ordered Ga0.5In0.5N [P4/mmm], external pressure of 3 GPa
functional: PBEsol
average volume per atom: 11.2 A^3/atom

ordered Ga0.5Al0.5P [P3m1], external pressure of 1.5 GPa
functional: PW91
average volume per atom: 20.7 A^3/atom

Ga4PAs2Sb [Amm2]
functional: r²SCAN+D3(BJ)-ATM
average volume per atom: 23.3 A^3/atom

W2Mo [P-3m1], (0001) in-plane biaxial strain of -1.5%
functional: PBE
average volume per atom: 15.7 A^3/atom